Calculated properties

## HfSnPtS6 [P3m1]
optB88-vdW results
conduction-band effective mass: 0.51 m_0

## kesterite-type Ag2ZnGeS4
vdW-DF2 results
theoretical E_gap: 0.46 eV
observed: Ag2ZnGeS4 (phase not stated): band gap = 2.5 eV (powder)

## Y2ScZn3 [P4/mmm]
GGA-PBEsol results
elastic tensor component C33: 106.4 GPa
elastic tensor component C44: 50.11 GPa
orientationally averaged unscreened plasma frequency: 3.607 eV
in-plane Drude plasma frequency: 3.857 eV
Drude plasma frequency for light polarized along c: 3.047 eV
product of resistivity and electron mean free path, averaged over directions: 12.21 10⁻¹⁶ Ω m²

## Rh4Ni [I4/m]
r²SCAN results
volume: 13.1 Å3/atom